Computed values

| compound | symmetry | system | theory | remark | result |
|---|---|---|---|---|---|
| Ru2Al3 | I4/mmm | interstitial F, most stable site, F next to 3 Al and 1 Ru | r2SCAN | - | closest F-Al contact 1.72 angstrom; closest F-Ru contact 2.22 angstrom; d(F–nearest ideal Al site) 1.28 angstrom |
| F interstitial at the Σ5 (210)[001] symmetric tilt GB of CsCl-structured NiAl | - | 2.73 solute atoms per nm² | r2SCAN | the solute changed the boundary's structure | min. F-Al interatomic distance, d_min 1.87 angstrom; Bader charge on the fluorine solute -1.07 e; dilation normal to the GB plane relative to the clean GB 0.32 angstrom |
| interstitial F at the Σ3 (112)[1-10] symmetric tilt grain boundary in CsCl-type RuAl | - | 4.59 solute atoms per nm² | r2SCAN | - | min. F-Al interatomic distance, d_min 1.78 angstrom; min. F-Ru interatomic distance, d_min 2.22 angstrom; Bader charge on the fluorine solute -1.01 e; dilation normal to the GB plane relative to the clean GB 0.34 angstrom |
| Al | Fm-3m | F migration by the interstitial mechanism, at the highest saddle for diffusion in three dimensions, F next to 2 Al | r2SCAN | - | closest F-Al contact 1.80 angstrom; d(F–nearest ideal Al site) 1.41 angstrom; jump length of F 1.99 angstrom |